Computed values

crystal; case; functional; effective mass of electrons [m0]
B3 BeS; +2% (001) biaxial strain; PBEsol+D3(BJ); 0.37